{"formula": "CsKPaCl6", "sg": "P-31c", "xc": "r²SCAN+rVV10", "conduction-band density-of-states effective mass [m_e]": 17, "effective density of states in the conduction band at 300 K [cm^-3]": 1.8e+21, "energy offset of the next same-spin conduction band [eV]": 0.00, "energy separation to the opposite-spin conduction band minimum [eV]": 0.37, "mdh* [m_e]": 21, "hole effective density of states (Nv) at 300 K [cm^-3]": 2.4e+21}
{"formula": "rubidium cadmium zinc fluoride (Rb3CdZn2F9)", "sg": "P-3m1, #164", "xc": "r2SCAN", "conduction-band density-of-states effective mass [m_e]": 0.45, "effective density of states in the conduction band at 300 K [cm^-3]": 7.7e+18, "energy offset of the second conduction band from the first [eV]": 2.94, "mh* [m_e]": 1.3, "mdh* [m_e]": 8.0, "hole effective density of states (Nv) at 300 K [cm^-3]": 5.6e+20}
{"formula": "rubidium lanthanum scandium selenide (Rb2LaScSe4)", "sg": "P2/m, #10", "xc": "r²SCAN+rVV10", "conduction-band density-of-states effective mass [m_e]": 1.2, "effective density of states in the conduction band at 300 K [cm^-3]": 3.5e+19, "energy offset of the second conduction band from the first [eV]": 0.10, "mh* [m_e]": 0.79, "mdh* [m_e]": 1.1, "hole effective density of states (Nv) at 300 K [cm^-3]": 2.7e+19}
{"formula": "arsenic oxychloride", "sg": "P2_1/c, #14", "xc": "r²SCAN+rVV10", "conduction-band density-of-states effective mass [m_e]": 0.97, "effective density of states in the conduction band at 300 K [cm^-3]": 2.4e+19, "energy offset of the second conduction band from the first [eV]": 1.37, "mh* [m_e]": 0.87, "mdh* [m_e]": 1.3, "hole effective density of states (Nv) at 300 K [cm^-3]": 3.8e+19}
{"formula": "double perovskite Ba2CaMoO6", "xc": "r2SCAN", "conduction-band density-of-states effective mass [m_e]": 2.3, "effective density of states in the conduction band at 300 K [cm^-3]": 8.8e+19, "energy offset of the second conduction band from the first [eV]": 0.81, "mh* [m_e]": 2.5, "mdh* [m_e]": 8.0, "hole effective density of states (Nv) at 300 K [cm^-3]": 5.7e+20}
{"formula": "Na5InO4", "sg": "Pmmn", "xc": "r2SCAN", "conduction-band density-of-states effective mass [m_e]": 0.38, "effective density of states in the conduction band at 300 K [cm^-3]": 5.8e+18, "energy offset of the second conduction band from the first [eV]": 2.54, "mh* [m_e]": 8.4, "mdh* [m_e]": 16, "hole effective density of states (Nv) at 300 K [cm^-3]": 1.5e+21}
{"formula": "BaAgF5", "sg": "C2/c", "xc": "r2SCAN", "conduction-band density-of-states effective mass [m_e]": 13, "effective density of states in the conduction band at 300 K [cm^-3]": 1.2e+21, "energy offset of the second conduction band from the first [eV]": 0.00, "mh* [m_e]": 1.7, "mdh* [m_e]": 12, "hole effective density of states (Nv) at 300 K [cm^-3]": 1.1e+21}
{"formula": "YNb(PO4)2(SO4)", "sg": "Cc, #9", "xc": "r2SCAN", "conduction-band density-of-states effective mass [m_e]": 6.7, "effective density of states in the conduction band at 300 K [cm^-3]": 4.3e+20, "energy offset of the second conduction band from the first [eV]": 0.08, "mh* [m_e]": 5.0, "mdh* [m_e]": 5.7, "hole effective density of states (Nv) at 300 K [cm^-3]": 3.4e+20}
{"formula": "C32H30N2O8", "sg": "P1, #1", "xc": "r²SCAN+rVV10", "conduction-band density-of-states effective mass [m_e]": 18, "effective density of states in the conduction band at 300 K [cm^-3]": 1.9e+21, "energy offset of the second conduction band from the first [eV]": 0.82, "mh* [m_e]": 22, "mdh* [m_e]": 9.7, "hole effective density of states (Nv) at 300 K [cm^-3]": 7.6e+20}
{"formula": "RbScVBr6", "sg": "P-31c", "xc": "r²SCAN+U+rVV10", "conduction-band density-of-states effective mass [m_e]": 10, "effective density of states in the conduction band at 300 K [cm^-3]": 8.4e+20, "energy offset of the next same-spin conduction band [eV]": 0.00, "energy separation to the opposite-spin conduction band minimum [eV]": 0.03, "mh* [m_e]": 50, "mdh* [m_e]": 16}
{"formula": "Ag3Fe(AsO4)2", "sg": "C2/m, #12", "xc": "r²SCAN+U", "conduction-band density-of-states effective mass [m_e]": 0.37, "effective density of states in the conduction band at 300 K [cm^-3]": 5.6e+18, "energy offset of the next same-spin conduction band [eV]": 0.34, "mh* [m_e]": 5.1, "mdh* [m_e]": 7.6, "hole effective density of states (Nv) at 300 K [cm^-3]": 5.3e+20}
{"formula": "magnesium manganese oxide (Mg6MnO8)", "sg": "Fm-3m, #225", "xc": "r²SCAN+U", "conduction-band density-of-states effective mass [m_e]": 4.4, "effective density of states in the conduction band at 300 K [cm^-3]": 2.3e+20, "energy offset of the next same-spin conduction band [eV]": 0.30, "mh* [m_e]": 4.4, "mdh* [m_e]": 13, "hole effective density of states (Nv) at 300 K [cm^-3]": 1.1e+21}